First-principles data

clean anatase TiO2(101), reaction Ti* + 4 Htfac(g) → Ti vacancy holding 4 H + Ti(tfac)4(g) (tfac = trifluoroacetylacetonate) at a top Ti atom (originally bonded to 5 O), lateral cell area of 1.55 nm²; rev-vdW-DF2//r²SCAN+rVV10 (remark: r2SCAN+rVV10 missed its lab check on which materials etch); overall reaction energy per atom removed -0.82 eV
clean silver (111) surface, ordered monolayer of C6H6O (R-OH → RO* + ½ H2, R = phenyl); rev-vdW-DF2 (remark: not checked against measurements; a small difference, which magnifies errors); reaction energy per added molecule (on going from 3.47 to 3.97 per nm², negative if favourable) -0.6 eV; reaction energy per added molecule (on going from 3.97 to 4.63 per nm², negative if favourable) -0.3 eV
AlN (aluminum nitride), Sc_Al-S_N, charge 0, spin 1/2, about Cs symmetry, nucleus: Al with 4 N at 1.84 to 1.91 Å, 3.1 Å from the atom with the most spin, mean of 2 alike; PBEsol on HSE06 geometries (remark: the isotropic part lacks core polarization); isotropic ²⁷Al hyperfine coupling a 4.71 MHz; axial ²⁷Al hyperfine coupling b (A∥ = a + 2b) 2.28 MHz
cubic yttria [No. 206], Ge_Y-F_O, charge -1, spin 1/2, on the Y site with 6 O at a mean 2.28 Å, about C1 symmetry, nucleus: O with 3 Y at 2.13 to 2.22 Å, 3.39 Å from the atom with the most spin; r²SCAN on HSE06 geometries (remark: in a test radical the isotropic part was over 25% off the all-electron value); isotropic ¹⁷O hyperfine coupling a -12.6 MHz; axial ¹⁷O hyperfine coupling b (A∥ = a + 2b) -2.13 MHz
hexagonal boron nitride, O_N-Mg_B, at the measured lattice, charge -1, spin 1/2, about Cs symmetry, nucleus: N with 3 B at 1.45 to 1.50 Å, 4.05 Å from the atom with the most spin, mean of 2 alike; DD-PBE0 on HSE06 geometries; isotropic ¹⁴N hyperfine coupling a 1.21 MHz; axial ¹⁴N hyperfine coupling b (A∥ = a + 2b) 0.18 MHz; quadrupole coupling eQVzz/h of ¹⁴N 0.50 MHz; net spin on the atom (in its Voronoi cell) 0.003 electrons
zero-bias junction of FE HfO2(001) (Pca2_1) with Ti-terminated TiN(111) on both sides, 8 cation planes thick, rock-salt TiN strained to fit the film, abrupt single-domain model, polarization counted from cubic fluorite, with 1/2 O added for each outermost cation at its top interface; LDA on r²SCAN+rVV10 geometries (remark: not checked against measurements; such voltages were far off in lab checks, mostly with the wrong sign); built-in voltage (top electron barrier minus bottom, at zero displacement field) -0.21 V
polar orthorhombic (Pca21) HfO2 with La on 6.25% of the cation sites and compensating vacancies on 1.56% of the O sites, with the dopants filling adjacent cation planes in turn, normal to the polar phase's b axis, stress-free, Hf30La2O63 cell; r²SCAN+rVV10; effective coordination number of La 6.8; mean bond length of La 2.401 Å; effective coordination number of Hf 6.6; mean bond length of Hf 2.129 Å; effective coordination number of O 3.3; mean bond length of O 2.134 Å
GeSe in non-crystalline form, reaction Ge-Se + CH3OH → Ge-OCH3 + H-Se of one molecule with one Ge-Se bond, at one 2.42 Å bond picked as typical, with the attacked Ge bonded to 3 Se and 1 Ge, and the leaving Se to 2 Ge at an angle of 93° to the bond, at the transition state; r²SCAN+rVV10 (remark: a learned potential made the glass; leaves out any barrier to the bond's final parting; a higher saddle may lie on the way); imaginary wavenumber with the rest of the glass held still 577 cm-1; distance from the attacked Ge to the leaving Se 2.58 Å; distance from the attacked Ge to the molecule's O 1.96 Å; distance from the molecule's O to the transferred H 1.54 Å; distance from the leaving Se to the transferred H 1.57 Å
O-doped AlAs (F-43m, 3.4×10²⁰ cm⁻³, 1.56% of As sites substituted), ordered doping, neutral 3m-symmetry centers, lattice parameters constrained to those of the undoped r2SCAN crystal; r2SCAN meta-GGA (remark: not checked against measurements); mean nearest-neighbor distance of O 2.252 Å; shortest nearest-neighbor distance of O 1.912 Å; longest nearest-neighbor distance of O 3.272 Å; displacement of O from the lattice site 0.71 Å; magnetic moment per dopant 1 μB; mean nearest-neighbor distance of the replaced atom in the undoped host 2.459 Å
As_Se in free-standing monolayer penta-PdSe2; HSE06 hybrid DFT (remark: a charge is only barely stable); most stable charge with Fermi level in mid gap 0.00 e; highest stable charge 1 e; lowest stable charge -1 e
cubic Zr3Al [No. 221], anti-site disordering, long-range order parameter S = 0.74, with 1 fully ordered and 0 fully disordered; DFT (PBEsol); root-mean-square displacement of the atoms from their lattice sites 0.10 Å; largest principal strain against the perfect crystal at equal volume (in any cell, uncertain by up to 2 points) 0.6 %
cubic Ta (tantalum) [No. 229], vacancy-mediated migration of Os, occupying the Ta lattice site, associated with a missing Ta atom; optB86b-vdW on r²SCAN geometries (remark: the same calculation in r2SCAN missed its lab check on differences between solutes); activation energy of diffusion with equilibrium vacancies 5.04 eV; activation energy of diffusion at a fixed vacancy concentration 1.85 eV
gaseous SiH3(nPr), name: propylsilane; binary-encounter-Bethe (BEB) theory on G0W0 levels//ωB97X-D3(BJ) (remark: not checked against measurements); total electron-impact ionization cross section at 12 eV 0.109 Å²; total electron-impact ionization cross section at 15 eV 1.61 Å²; total electron-impact ionization cross section at 20 eV 4.87 Å²; total electron-impact ionization cross section at 30 eV 9.52 Å²; total electron-impact ionization cross section at 50 eV 12.9 Å²; total electron-impact ionization cross section at 70 eV 13.4 Å²
α-cristobalite SiO2(101) with 4.9 single silanols per nm², reaction O-ZnCl* + H2O → O-Zn(OH)* + HCl (co-reactant's ligand exchange; following O-H* + ZnCl2 → O-ZnCl* + HCl; the grafted Zn is bonded to one O and one OH of the surface), 1.63 nm² cell; r²SCAN+rVV10 (remark: this method missed its lab check on barriers); activation barrier (from the adsorbed state) 1.46 eV; transition-state energy (relative to the separated reactants) 0.40 eV; reverse barrier (from the adsorbed products) 0.05 eV; overall barrier (largest rise from any state to a later one, desorption included) 1.88 eV
F-decorated V_N near the interface between SiO2 and the polar GaN surfaces, d = 1.3 Å into GaN, interface 1: Ga-polar GaN(0001)/SiO2; r2SCAN meta-GGA (remark: one site in one model; the defect moves or rebonds away from this site; includes a wider rearrangement of the stack; its rebonding leaves an atom further out short of a bond; not checked against measurements); binding energy (positive if bound) relative to a free F atom (charge +2 before and after) 4.66 eV
chlorine incorporated in place of oxygen in an amorphous In-Ga-O network (In-to-Ga ratio of 1 to 2), site: O, original bonds: Ga 1.88/1.94/2.03/2.07 Å, Fermi level: CBM, reference states: ½Cl2 and ½O2; DD-PBE0 (remark: a learned potential made the glass; not checked against measurements; one site in one model; includes a lasting rearrangement of the glass); formation energy (charge +1) 3.48 eV